compound, space group, system, method, crystal density [g/cm³], mean NN distance [Å], unit-cell parameter a [Å], lattice parameter c [Å], Al–neighbour distance averaged over the 5 closest atoms [Å], Ga–neighbour distance averaged over the 5 closest atoms [Å]
AlGaN2, No. 187, superlattice period 3 + 3, GGA-PBE, 4.772, 1.914, 3.316, 13.68, 2.006, 2.115